formula	case	functional	remark	result
gallium zinc oxide (amorphous, 5 Ga per 1 Zn)	O atom (bonded to 3 Ga; 3.12 Å from the defect) at interstitial H (charge +1; as a hydroxyl; nearest metals Ga at 2.3 Å, Ga at 2.4 Å, Ga at 2.5 Å, Ga at 2.6 Å and Ga at 3.4 Å)	r2SCAN	such values missed their lab check; a learned potential made the glass; includes a lasting rearrangement of the glass	¹⁷O quadrupolar coupling constant C_Q 5.22 MHz; EFG tensor asymmetry 0.32
a shorted capacitor of polar (Pca21) Hf0.5Zr0.5O2 (001) between W(110) electrodes	8 cation planes thick, ordered alloy, bcc W strained to fit the film, single domain, polarization counted from cubic fluorite, with Ga in place of all the outermost cations and 1/2 O removed for each outermost cation at its top interface, polarized toward the top interface	r²SCAN+rVV10	the same calculation in HSE06 missed its lab check; an interface reacted	electron barrier height for polarization directed away from the interface 1.55 eV; conduction-band offset from the electrode Fermi level (P toward the interface) 1.87 eV; p-type Schottky barrier with polarisation pointing away from the interface 3.05 eV; hole barrier Φh at the interface with positive bound polarization charge 2.73 eV
indium zinc oxide (amorphous, 1 In per 1 Zn)	Zn atom (bonded to 4 O at 1.95 to 2.05 Å), quenched sample no. 7, free of defects	r²SCAN with semicore states	such values missed their lab check; a learned potential made the glass; the sign means little, as η is near 1	⁶⁷Zn NMR quadrupolar coupling parameter C_Q 17.0 MHz
elementary step WOF3* → WOF2* + F* on the Si termination of tetragonal WSi2(112) at 12.9 nm⁻² O precoverage	lateral cell area: 1.24 nm²	rev-vdW-DF2	this method missed its lab check on clean surfaces' barriers; the surface itself rearranges; the layer rearranges into a higher form than its reference, and a lower one may exist; may include a further rebuilding of the surface; a reactant or product has no intact minimum; further bonds break past the saddle	activation barrier relative to the adsorbed reactant 0.03 eV
bromine-doped In2O3 (Ia-3) containing 4.8×10²⁰ cm⁻³ of substitutional Br_O (1.04% of that sublattice)	neutral dopants in a periodic supercell, undoped r2SCAN lattice parameters, without SOC	LAK on r²SCAN geometries	the same calculation in HSE06 missed its lab check	calculated energy gap change of the dopant-free host with an equal number of excess electrons in a homogeneous neutralizing background -0.002 eV; increase in the optical gap ΔEg,opt (undoped host, equal electron density in jellium) 0.820 eV; optical effective mass of the undoped host with the same number of electrons added in a jellium background 0.334 m₀; bare free-carrier plasmon energy of the impurity-free host with the same number of added electrons in jellium 1.40 eV
a single In adatom on Mo(100)	-	transition-state theory on RPBE with PBEsol's prefactor	the same calculation in r2SCAN+rVV10 missed its lab check on barriers; the prefactor is assumed, and may be tenfold off	single-path rate of place exchange between adatom and surface atom at 25 °C 1.7e-08 s⁻¹; single-path rate of place exchange between adatom and surface atom at 100 °C 0.00021 s⁻¹; single-path rate of place exchange between adatom and surface atom at 250 °C 9.3 s⁻¹; single-path rate of place exchange between adatom and surface atom at 400 °C 3600 s⁻¹
indium gallium oxide (amorphous, 1 In per 1 Ga)	O atom (neighbours Ga at 2.01 Å (which has 5 O), In at 2.16 Å (5 O), In at 2.24 Å (4 O), In at 2.34 Å (6 O); 2.62 Å from the defect) at an O vacancy (charge +2; the missing O was bonded to 2 In and 1 Ga; nearest metals In at 2.3 Å, In at 2.4 Å, Ga at 3.3 Å, In at 3.4 Å and In at 3.6 Å), 1 eV line broadening, absolute energy scale set by the measured peak of ZnO	r²SCAN with half a core hole	not checked against measurements; a learned potential made the glass	oxygen K-edge photoabsorption cross section at peak 1 of 4 1.26 Mb; σ_abs at O K-edge peak 2 of 4 1.10 Mb; oxygen K-edge X-ray absorption cross section at peak 3 of 4 0.75 Mb; O K-edge absorption cross section at the 4th of 4 peaks 0.42 Mb
PtAl2 in the amorphous state	prepared by the melt-quenching technique	r²SCAN on PBEsol geometries	a learned potential made the glass	approximate platinum share of the summed partial densities of states at the Fermi energy 71 %; approximate aluminum share of the summed partial densities of states at the Fermi energy 29 %